1. Ir<sub>2</sub>MnTe<sub>6</sub> (iridium manganese telluride), film, in (010) orientation,, approximately 8 Å thick, indexed in the ordered unit cell, with Rh on the outermost Ir sites: HSE06 calculated E<sub>g</sub> 0.00 eV